Simulation summary

Task: estimate the DFT (PBEsol) result for HfGeO₄ (P4/mmm).
Answer: enthalpy of formation -2.28 eV atom⁻¹

Task: estimate the DFT (r2SCAN) result for RhCo (P3m1) (remark: not the ground state; doubtful: it includes the strain energy of another functional's geometry).
Answer: enthalpy of formation 0.05 eV atom⁻¹

Q: What does DFT (PBE) give for BeAu4O6 (R-3m)?
A: The enthalpy of formation is -0.34 eV atom⁻¹.

Task: estimate the AM05 result for PtPd₃Si₄ (R3) (remark: doubtful: it includes the strain energy of another functional's geometry).
Answer: enthalpy of formation -0.48 eV atom⁻¹

Task: estimate the DFT (PBEsol) result for BaSrNb₂O₆ (P4/mmm) (remark: doubtful: it includes the strain energy of another functional's geometry).
Answer: enthalpy of formation -2.94 eV atom⁻¹

Q: What does optB88-vdW give for NbSSe (R3m)?
A: The enthalpy of formation is -1.07 eV atom⁻¹.

Task: estimate the DFT (PBE) result for BaTiS₂H₂ (Pmm2).
Answer: enthalpy of formation -0.92 eV atom⁻¹

Task: estimate the DFT (PBEsol) result for Al₃AsSb₂ (Imm2).
Answer: enthalpy of formation -0.21 eV atom⁻¹

Q: What does DFT-LDA give for Ba2Hf2N3F3 (P4mm) (remark: doubtful: it includes the strain energy of another functional's geometry)?
A: The enthalpy of formation is -2.40 eV atom⁻¹.

Q: What does rev-vdW-DF2 give for Mo2SeTe3 (P3m1)?
A: The enthalpy of formation is -0.34 eV atom⁻¹.

Task: estimate the LAK result for WMoN₂Br₂ (P6̄m2) (remark: doubtful: it includes the strain energy of another functional's geometry).
Answer: enthalpy of formation 0.35 eV atom⁻¹

Q: What does revTPSS give for K₂TaBiO₆ (P4/mmm)?
A: The enthalpy of formation is -1.84 eV atom⁻¹.